Computed values

Crystal	Space group	Case	Method	Result
copper (Cu)	No. 139	neutral Vac_{Cu}, biaxially strained by -0.8% in the (001) plane, cell of 27 atoms	DFT (PBE)	average displacement of first-nearest-neighbor atoms away from the defect site -0.026 angstrom; maximum host-atom displacement 0.032 angstrom
CSi3	P3m1	(11-20) surface, 10.1 Å film	optB88-vdW	work function φ 4.6 eV